Computed values

Compound & Space group & System & Functional & Remark & Result \\
\hline
GeSSe & P2_1/m & 2D sheet, N = 3 layers & PBE+D3(BJ) & - & average nearest-neighbor distance 2.461 Å; distance between the outermost atomic planes 14.81 Å; average interlayer spacing 5.880 Å \\
LaB6 & Pm-3m & neutral H interstitial, 28-atom cell & PBE & - & maximum host-atom displacement 0.032 Å \\
W3Ta & Fm-3m & - & PBE & - & mean density of states in a window of roughly ±0.4 eV centred on EF 0.392 states/eV per atom \\
Zr3HfN4 & Pm-3m & - & PBEsol & - & mean density of states in a window of roughly ±0.4 eV centred on EF 0.318 states/eV per atom; G_VRH 164.4 GPa; Young's modulus (Voigt–Reuss–Hill average) 411.1 GPa; largest normal-mode wavenumber at the simulation cell's Brillouin-zone center 509.1 cm-1; enthalpy of mixing ΔH_mix from the Fm-3m end members HfN and ZrN 0.397 meV atom⁻¹; Poisson's ratio (Hill) 0.250 \\
SnPtLu & P-62m & - & LAK & - & mean density of states in a window of roughly ±0.4 eV centred on EF 0.294 states/eV per atom \\
PtSnSe4 & P2/c & - & rev-vdW-DF2 & - & average interlayer spacing 5.753 Å \\
tetragonal WO3 & P4/ncc & Ta_W center, 1 out of 8 & PBEsol & doubtful & energy of substitution -0.5 eV \\
GaIn2 & Fmmm & (010) face, 11.9 Å thin film & PBEsol & - & average nearest-neighbor distance 2.992 Å; z_max − z_min of the slab's atomic positions 9.558 Å; shortest interatomic distance 2.940 Å \\